Computed values

Task: estimate the rVV10 result for chalcopyrite CuBSe2 (+0.5% biaxial strain in the (001) plane).
Answer: energy relative to the unstrained cell 0.319 meV/atom and mean in-plane stress, positive in tension 0.595 GPa

Q: What does DFT-PBEsol give for CdMg4O5 (I-4m2) (+6.75% shear strain between [001] and [100])?
A: The energy relative to the unstrained cell is 10.57 meV/atom and the shear stress is 3.985 GPa.

Task: estimate the DFT-r2SCAN result for HfPtSi (F-43m) (+2% uniaxial strain along [001], other dimensions held).
Answer: energy relative to the unstrained cell 5.563 meV/atom and uniaxial stress, positive in tension 4.742 GPa

Task: estimate the DFT-PBEsol result for ZnTiO3 (#2) (+2% biaxial strain in the (001) plane, other dimensions held).
Answer: energy relative to the unstrained cell 6.361 meV/atom and mean in-plane stress, positive in tension 3.536 GPa

Task: estimate the r²SCAN+D3(BJ)-ATM result for CdZn2In2O6 (#160) (-1.5% biaxial strain in the (11-20) plane).
Answer: energy relative to the unstrained cell 3.222 meV/atom and mean in-plane stress, positive in tension -2.539 GPa

Task: estimate the DFT (LDA) result for cubic KTaO3 (+0.5% uniaxial strain along [110]).
Answer: energy relative to the unstrained cell 0.303 meV/atom and uniaxial stress, positive in tension 1.557 GPa

Task: estimate the vdW-DF3-opt2 result for Al3NPAs (Imm2) (-3% biaxial strain in the (001) plane).
Answer: energy relative to the unstrained cell 14.95 meV/atom and mean in-plane stress, positive in tension -4.637 GPa

Task: estimate the PBEsol+D3 result for beta-HgS (F-43m) (+1% uniaxial strain along [001]).
Answer: energy relative to the unstrained cell 0.045 meV/atom and uniaxial stress, positive in tension 0.064 GPa

Task: estimate the MS-B86bl result for GaAl3P2Sb2 (#115) (+2% uniaxial strain along [001], other dimensions held).
Answer: energy relative to the unstrained cell 2.109 meV/atom and uniaxial stress, positive in tension 2.023 GPa

Q: What does DFT (LDA) give for Ag2ZnPbS4 (#82) (-1.5% biaxial strain in the (001) plane)?
A: The energy relative to the unstrained cell is 1.879 meV/atom and the mean in-plane stress, positive in tension is -0.906 GPa.

Q: What does DFT-PBEsol give for HfSn3O8 (#115) (-1% uniaxial strain along [001])?
A: The energy relative to the unstrained cell is 0.571 meV/atom and the uniaxial stress, positive in tension is -1.319 GPa.

Q: What does vdW-DF-cx give for Be2SnSiAs4 (#82) (-1.6% biaxial strain in the (110) plane)?
A: The energy relative to the unstrained cell is 5.448 meV/atom and the mean in-plane stress, positive in tension is -2.650 GPa.

Task: estimate the PET-OMAD-S (machine-learned potential) result for Pt2CoAl3 (#123) (+1.5% uniaxial strain along [110], other dimensions held).
Answer: energy relative to the unstrained cell 2.544 meV/atom and uniaxial stress, positive in tension 4.075 GPa

Q: What does PET-OMat-S (machine-learned potential) give for Mn6InGaC2 (#225) (+1% uniaxial strain along [001])?
A: The energy relative to the unstrained cell is 0.767 meV/atom and the uniaxial stress, positive in tension is 2.005 GPa.

Q: What does rVV10 give for AsSeCl (#156) (+3% biaxial strain in the (0001) plane, other dimensions held)?
A: The energy relative to the unstrained cell is 13.97 meV/atom and the mean in-plane stress, positive in tension is 2.840 GPa.

Q: What does r²SCAN+D3(BJ)-ATM give for Mg2H2O3 (#164) (-1% uniaxial strain along [11-20])?
A: The energy relative to the unstrained cell is 0.539 meV/atom and the uniaxial stress, positive in tension is -2.078 GPa.

Q: What does rSCAN give for Ca2SnSe2S (#44) (+0.75% biaxial strain in the (001) plane)?
A: The energy relative to the unstrained cell is 0.877 meV/atom and the mean in-plane stress, positive in tension is 0.777 GPa.

Q: What does DFT-r2SCAN give for TaNb3As2P2 (#8) (-3.6% biaxial strain in the (001) plane, other dimensions held)?
A: The energy relative to the unstrained cell is 61.47 meV/atom and the mean in-plane stress, positive in tension is -17.75 GPa.

Q: What does DFT-PBEsol give for 4H-SiC (-0.5% biaxial strain in the (11-20) plane)?
A: The energy relative to the unstrained cell is 1.129 meV/atom and the mean in-plane stress, positive in tension is -2.775 GPa.

Q: What does DFT-PBEsol give for LiAuH2 (#166) (+3% uniaxial strain along [0001], other dimensions held)?
A: The energy relative to the unstrained cell is 2.828 meV/atom and the uniaxial stress, positive in tension is 2.954 GPa.

Q: What does revTPSS give for InAl3Sb2P2 (#156) (+1.5% uniaxial strain along [1-100])?
A: The energy relative to the unstrained cell is 1.473 meV/atom and the uniaxial stress, positive in tension is 1.280 GPa.

Q: What does PET-OMAD-S (machine-learned potential) give for ordered In0.4Al0.6N (#166) (-1% uniaxial strain along [11-20])?
A: The energy relative to the unstrained cell is 1.127 meV/atom and the uniaxial stress, positive in tension is -3.613 GPa.

Task: estimate the r²SCAN+rVV10 result for InVO4-V (+1.5% biaxial strain in the (001) plane).
Answer: energy relative to the unstrained cell 4.264 meV/atom and mean in-plane stress, positive in tension 4.106 GPa

Task: estimate the MACE-MPA-0 (machine-learned potential) result for Mg2CdZnO4 (#166) (+3% uniaxial strain along [0001], other dimensions held).
Answer: energy relative to the unstrained cell 7.822 meV/atom and uniaxial stress, positive in tension 7.648 GPa

Q: What does r²SCAN+rVV10 give for AcHgO6I (P312) (+1% biaxial strain in the (10-10) plane)?
A: The energy relative to the unstrained cell is 1.090 meV/atom and the mean in-plane stress, positive in tension is 1.122 GPa.

Q: What does DFT (LDA) give for ordered Si0.5Ge0.5 (#44) (-2.4% biaxial strain in the (001) plane, other dimensions held)?
A: The energy relative to the unstrained cell is 16.18 meV/atom and the mean in-plane stress, positive in tension is -5.079 GPa.

Q: What does MACE-MPA-0 (machine-learned potential) give for RbLiCd3O4 (Cm) (+1% uniaxial strain along [010], other dimensions held)?
A: The energy relative to the unstrained cell is 0.490 meV/atom and the uniaxial stress, positive in tension is 0.962 GPa.

Task: estimate the DFT-r2SCAN result for ordered Ge0.25Si0.75 (#160) (+1.6% biaxial strain in the (0001) plane).
Answer: energy relative to the unstrained cell 6.992 meV/atom and mean in-plane stress, positive in tension 3.355 GPa

Task: estimate the DFT-PBEsol result for Rb2TiCl4Br2 (#139) (+2.4% biaxial strain in the (001) plane).
Answer: energy relative to the unstrained cell 1.811 meV/atom and mean in-plane stress, positive in tension 0.401 GPa

Task: estimate the DFT-r2SCAN result for InAl2P3 (#156) (-0.5% biaxial strain in the (0001) plane).
Answer: energy relative to the unstrained cell 0.600 meV/atom and mean in-plane stress, positive in tension -0.912 GPa

Q: What does DFT-r2SCAN give for wurtzite GaAs (#186) (-1% biaxial strain in the (11-20) plane)?
A: The energy relative to the unstrained cell is 2.452 meV/atom and the mean in-plane stress, positive in tension is -1.641 GPa.

Task: estimate the DFT-PBEsol result for CdCN2 (R-3m) (-1.5% biaxial strain in the (11-20) plane).
Answer: energy relative to the unstrained cell 3.623 meV/atom and mean in-plane stress, positive in tension -2.851 GPa